Calculated properties

formula & symmetry & functional & result \\
\hline
polonium tetrafluoride & I4$_1$/amd & r2SCAN shifted to the HSE06 gap + spin-orbit coupling & n$_{⊥c}$ (λ = 589 nm) 1.91; refractive index n$_c$ at 589 nm 1.86 \\
hexagonal perovskite Ba$_3$LaRu$_2$O$_9$ & - & DFT-r2SCAN & m$_e$* (∥ ab) 2.5 m₀; electron m* (∥ c) 1.8 m₀ \\
Mo$_2$Rh$_3$Pt$_3$ & Pm & DFT-r2SCAN & D(E$_F$) 1.19 per eV per atom \\
Fr$_3$FeH$_6$ & Fm$\bar{3}$m & DFT-r2SCAN & Fe local moment 0.88 μ_B \\